[DFT-r2SCAN] BaIn4Rh2Sr in #38: electron occupation of the 5p subshell per barium atom = 5.9, occupied Ba 5p band center relative to the Fermi level = -13.55 eV, electron occupation of the 4d subshell per rhodium atom = 8.6, occupied Rh 4d band center relative to the Fermi level = -1.95 eV, electron occupation of the 5s subshell per indium atom = 1.2, occupied In 5s band center relative to the Fermi level = -5.63 eV